Computed values

α-cristobalite SiO2(101) with 4.9 single silanols per nm², band of the bend of CH bonded to two C and Mg (the 4th highest in wavenumber of 4 such; 3 modes per cell) at the reacting site after the step O-SiMe3* + MgCp2 → O-Mg(C5H5)* + Si(C5H5)Me3 (earlier: SiMe3(NMe2) binds at O-H and loses NMe2 as HNMe2), 1.6 nm² cell
functional: rev-vdW-DF2
remark: such values missed their lab check in r2SCAN+rVV10; the product may have lower forms
intensity-weighted mean harmonic frequency: 759 1/cm